Calculated properties

## Ti3Ir2Pt [P4/mmm], +2.4% biaxial strain in the (001) plane
PBEsol results
electronic DOS in a window of about ±0.2 eV centered on the Fermi energy: 1.095 states/eV per atom
strain-induced change in total energy: 16.80 meV atom⁻¹
mean in-plane stress σ∥ (positive = tensile): 5.839 GPa

## TiVMoCo [F-43m]
SCAN results
electronic DOS in a window of about ±0.2 eV centered on the Fermi energy: 0.582 states/eV per atom
mean Fermi velocity ⟨vF⟩: 2.473 10⁵ m/s

## NbWRhAl [P4mm]
HSE06 results
electronic DOS in a window of about ±0.2 eV centered on the Fermi energy: 0.597 states/eV per atom
mean Fermi velocity ⟨vF⟩: 3.803 10⁵ m/s

## Zr₆CoIn₂ [P6̄2m]
WC results
electronic DOS in a window of about ±0.2 eV centered on the Fermi energy: 1.320 states/eV per atom

## Cs₂NaZnF₆ [Fm3̄m]
PBEsol results
remark: doubtful: the average over energy may be far from the value at the Fermi level itself, and can even change the other way
electronic DOS in a window of about ±0.2 eV centered on the Fermi energy: 0.953 states/eV per atom

## RuSF [P3m1]
r2SCAN+rVV10 results
electronic DOS in a window of about ±0.2 eV centered on the Fermi energy: 0.469 states/eV per atom
mean Fermi velocity ⟨vF⟩: 1.468 10⁵ m/s
spin polarization near EF: -48.04 %
maximum local spin moment: 0.564 μ_B

## Ca₂Pd₃In [R3̄m]
MS-B86bl results
electronic DOS in a window of about ±0.2 eV centered on the Fermi energy: 0.437 states/eV per atom

## Mn₃Sn₂Al [Cmmm]
r2SCAN results
remark: not the ground state
electronic DOS in a window of about ±0.2 eV centered on the Fermi energy: 0.681 states/eV per atom
maximum local spin moment: 3.818 μ_B